Simulation summary

Compound; Space group; System; Theory; Remark; Result
Ce-doped SrZrO3 perovskite (1 Ce replacing Zr per 8 f.u.); -; SG P-1, relaxed to stress = 0, a_pc ≤ b_pc ≤ c_pc, 1 domain, 0 K, const. strain; r²SCAN+rVV10 with PBEsol's Born charges and ε∞; this method missed its lab check; "smallest principal component of the static permittivity tensor 32.1; intermediate principal static dielectric constant 33.4; static dielectric constant ε_s (largest principal component) 40.4"
clean a-Al2O3; -; reaction AlCl3(py)* + pyridine(g) → AlCl3(py)2* (py = pyridine) at a top Al atom (originally bonded to 3 O), 1.11 nm² supercell; r²SCAN+rVV10; "not checked against measurements; a state may be metastable; crowded by its periodic images; one patch of a glass that a learned potential made"; reaction energy of the ligand's uptake -0.59 eV
As2Se3; C2/m; interstitial Pd (Pd_i); HSE; "a lower state may be missing; may be too deep; less sure for a partly filled d or f shell; a charge may not be stable; this method missed its lab check"; "charge-state transition level (2+/0) referenced to the VBM 0.19 eV; charge-state transition level (2+/0) under the CBM 0.84 eV"
Si(001) with an overlayer of Al2O3; -; "Si dangling bond (backed by two Si and one O) with P in place of the Si (charge -2; 0.5 Å into the Si from the interface; nearest its centre are P at 0.0 Å, Si at 2.2 Å and Si at 2.2 Å) in a stack"; PBEsol on HSE06 geometries; "atoms' shifts narrowly missed their lab check; one small model of the interface; includes a wider rearrangement of the stack; the defect has rebonded away from its first site"; "mean initial-state Si 2p core-level shift (CLS) in binding energy due to the defect for 2 atoms at 2.2 Å from its centre -0.12 eV; defect-induced Al 2p core-level binding-energy shift without final-state effects, for an individual atom 2.6 Å from the defect centre -0.55 eV; change in O 1s binding energy on introducing the defect (initial-state model, single atom, lower in value of 2 kinds of site 3.0 Å from the defect centre) -1.91 eV; change in O 1s binding energy on introducing the defect (initial-state model, single atom, higher in value of 2 kinds of site 3.0 Å from the defect centre) -0.45 eV; mean initial-state Si 2p core-level shift (CLS) in binding energy due to the defect for 2 atoms at 3.5 Å from its centre -0.51 eV; change in O 1s binding energy on introducing the defect (initial-state model, single atom, lower in value of 2 kinds of site 3.6 Å from the defect centre) -0.99 eV"
rock-salt-structured CaO with Ca-site Sr substitution (2 in 16 f.u.); -; one quasi-random cell, stress-free, space group Fmmm, pseudocubic axes a ≤ b ≤ c, single domain at 0 K and fixed strain; DFT-LDA; the same calculation in r2SCAN+rVV10 missed its lab check; "Tr(ε_static)/3 16.2; total (electronic + ionic) dielectric constant along a 16.2; static permittivity ε_b 16.2; static dielectric constant along c 16.4"
ligand exchange between Ti(CH3)Cl3 and SiH3N(CH3)2 to give Ti(N(CH3)2)(CH3)Cl2 and SiH3Cl in the gas phase; -; -; PBE0-D3(BJ)//ωB97X-D3(BJ); not checked against measurements; H(TS) − H(separated reactants) at 298 K on the singlet (S = 0) surface 27.0 kJ/mol
amorphous-phase MgAl2O4; -; reaction Mg-O + HF → Mg-F + H-O of one molecule with one Mg-O bond, single typical site, bond length 2.2 Å, first shell of target Mg: 5 O, of leaving O: 2 Al and 2 Mg, angles to the bond at O: 90°, 95°, 106°; r²SCAN+rVV10; "this method missed its lab check on reaction energies; a learned potential made the glass; other bonds change too; the search is unsure in glasses with a metal; the molecule falls apart with no barrier"; ΔE_rxn (vs. free molecule + empty glass, negative = favourable) -0.90 eV
amorphous In-Zn oxide (In:Zn = 5:1); -; "In atom (bonded to 6 O; to 5 O without the defect; 2.90 Å from the defect) at an O vacancy (charge +2; the missing O was bonded to 4 In; nearest metals In at 1.8 Å, In at 2.4 Å, In at 2.9 Å, In at 3.0 Å and Zn at 3.2 Å)"; HSE06 on r²SCAN geometries; "such values missed their lab check, which had only other elements; a learned potential made the glass"; quadrupole coupling constant C_Q of ¹¹⁵In -247 MHz
ZnGaInO4; P2/m; Hf–F defect pair (Hf_In–F_i), with an ordered cation distribution, In sublattice site surrounded by 6 O at 2.19 Å on average, net spin moment 1 μB when the charge is +1 and 0 μB when it is 0, in a metastable geometry when it is 0; HISS; such values missed their lab check; "photon energy of vertical emission on electron capture at charge +1, if radiative 0.35 eV; vertical absorption energy for exciting an electron from the defect at charge 0 to the conduction band 3.81 eV; vertical emission energy for radiative hole capture at charge state 0 0.23 eV; E_abs for hole photoemission to the valence band from q = +1 (vertical) 3.69 eV"
solid Os(C9H12)(C6H10)(CO) (C9H12 has SMILES C1=CC2CC=CC(C1)C2, C6H10 has SMILES C=C(C)C(=C)C); -; hypothetical molecular crystal, P-1, primitive cell containing 2 f.u., structure prototype: the Ru analog; rev-vdW-DF2; -; "⟨Os–C⟩ 2.193 angstrom; closest intermolecular C···H contact 2.65 angstrom; closest intermolecular O···H contact 2.54 angstrom; intermolecular d_min(H···H) 2.26 angstrom; closest intermolecular Os···O contact 4.25 angstrom"
TaN; P-62m; K diffusing by the vacancy mechanism, on the Ta sublattice, in a pair with one Ta vacancy; RPBE on r²SCAN geometries; "not checked against measurements; may not be converged with the cell's size"; impurity–vacancy binding energy (positive if attractive) 0.95 eV
a-InGaZnO (In:Ga:Zn = 1:1:2); -; "Ga atom (with a share of the trapped electrons; neighbours O at 1.85, 2.00 and 2.00 Å; nearest metal In at 2.67 Å; 3.93 Å from the defect) at interstitial H (charge -1; as a hydroxyl; nearest metals Zn at 2.5 Å, Zn at 2.6 Å, Zn at 2.6 Å, Zn at 2.6 Å and In at 2.7 Å)"; r²SCAN; "such values missed their lab check; a learned potential made the glass; it may ionize in a larger cell; metals trap two of the electrons, and in HSE06 such forms are almost never as stable as charge +1; includes a lasting rearrangement of the glass"; "nuclear quadrupole coupling constant C_Q of ⁷¹Ga -30.7 MHz; quadrupolar asymmetry parameter η_Q 0.81"
clean (001) face of TiSi2 in the C54 structure; -; "surface Ti atom (bonded to 8 Si, and to N of the adsorbate; 0.1 Å above the adsorbate-free surface's top heavy atom; one of 2 alike) beside intact adsorbed Ti(NMe2)4, adsorption density 0.64 nm⁻²"; r²SCAN ΔSCF on r²SCAN+rVV10 geometries; "its lab check passed, but had no case like this; the thin slab distorts; the surface is metastable, as it has a lower form; partly dissociated, with a bond stretched by over 18%; its calibration, in a metal, may not carry over"; BE(Ti 2p3/2) relative to the Fermi edge with single-line experimental calibration 454.19 eV
Sb at the Mo(001)/TiN(001) coincidence interface; -; substituting for Mo 1.2 Å from the interface plane, one solute atom per 0.79 nm², matched at 8:9 surface cells, rotated by 45°, TiN strained by -0.7% and -0.7%; r²SCAN; "not checked against measurements; an idealized interface, with no sites tried inside the TiN"; solute segregation energy, referenced to a substitutional site in bulk Mo (negative values favour segregation) -1.07 eV
gas-phase dissociative electron attachment e⁻ + P(NH2)(OtBu)2 → P(NH2)(OtBu) + OtBu⁻; -; -; r²SCAN-D4//ωB97X-D3(BJ); not checked against measurements; thermodynamic threshold energy at 0 K 1.89 eV
AbC CbA-stacked SnSSe/PtSe2 heterobilayer with SnSSe on top, ordered Se-Sn-S from the bottom; -; anion positions in capital letters, lowest plane first, strained to remove the lattice mismatch; rev-vdW-DF2; not checked against measurements; change in electrostatic potential from the bottom vacuum to the top vacuum -295.0 mV
regular Si-Si bond with an added H atom near the SiO2/relaxed Si0.5Ge0.5(001) interface; -; z = 0.7 Å into Si0.5Ge0.5, with z = 0 at interface 2; r²SCAN; "one site in one model; the passivant doesn't stay bonded at the defect; the same calculation in HSE06 missed its lab check"; E_t − E_v (+1/-1), Si0.5Ge0.5 0.31 eV
rutile SnO2; P42/mnm; Ga–Ta defect pair (Ga_Sn–Ta_Sn), most stable geometry for each charge state; DD-r²SCAN; not checked against measurements; "charge-state transition level (+/0) referenced to the VBM 0.97 eV; pressure coefficient of the energy separation from the VBM up to the (+1/0) level -8 meV/GPa; pressure coefficient of the (+1/0) transition level relative to the conduction band, as depth below the CBM 62 meV/GPa"
monoclinic ZrO2; P21/c; Cl on O's site next to Hf on Zr's site, charge 0, spin 1/2, on the O site with 3 Zr at a mean 2.09 Å, about C1 symmetry, nucleus: Hf with 6 O at 2.03 to 2.34 Å and 1 Cl at 2.42 Å, part of the defect, 4.63 Å from the atom with the most spin; r²SCAN on HSE06 geometries; "hardly checked against measurements for such a metal; the isotropic part lacks core polarization"; "Hf-177 isotropic HFCC 1.26 MHz; axial part (A∥ − A_iso)/2 of the ¹⁷⁷Hf hyperfine tensor 0.13 MHz"
the reaction Ru(PhEt)(chd)* → Ru(cyclo[CH2CHCHCHCHCH])(PhEt)* + H* on Ru(0001) precovered with 7.5 CO per nm²; -; 1.59 nm² cell, PhEt: ethylbenzene, chd: 1,3-cyclohexadiene; harmonic transition-state theory on RPBE//rev-vdW-DF2; "any barrier to entering the layer is left out; may be too fast, as any rise to the separated fragments isn't counted"; log10 of the reactive sticking probability at 300 °C, assuming no blocking by the layer -22.5
Si(OSiH3)2(OH)–OH + H2O (aqueous Si–O cleavage, SiO2 cluster model); -; neat H₂O, associative path, 3 added explicit H₂O; ωB97M-V/SMD//B3LYP-D4; "this method missed its lab check; in ωB97M-V/SMD it lies below a neighboring minimum, so is no barrier from that side"; "ΔG‡ of TS2 (2 H transfers) measured from the separated reactants at 25 °C 87.5 kJ/mol; ΔG(TS3, H transfer) vs. separated reactants at 25 °C 78.2 kJ/mol; G(TS4) − G(separated reactants) for Si-O cleavage at 25 °C 49.3 kJ/mol"
ZrSi2; Cmcm; N atoms dispersed at random in the lattice interstices, N_defects/N_sites = 5.9/100; LDA on PBEsol geometries; the interstitials may not be on their most stable site; Fermi-level DOS per atom 0.27 states/(eV atom)
fluorinated monoclinic HfO2(-111), with 18.3 F per nm²; -; "reaction Hf* + 4 F* + DME(g) → Hf vacancy + HfF4(DME)(g) (DME = 1,2-dimethoxyethane) at a top Hf atom (originally bonded to 6 F; already out on the surface, 6.3 Å from its lattice site), in a rebuilt form of the surface, 1.31 nm² cell"; HSE06-D3(BJ)//r²SCAN+rVV10; "not checked against measurements; the surface has many rebuilt forms, and lower ones may exist; the surface is metastable, as it has a lower form"; total reaction energy per atom removed 1.21 eV
rock-salt AlN co-doped with 16.7 at.% Be and 16.7 at.% Ge (cation basis); -; zero external stress, random alloy modelled by one Al32Be8Ge8N48 SQS; r²SCAN+rVV10; this method missed its lab check; energy relative to the wurtzite phase 494.2 meV per formula unit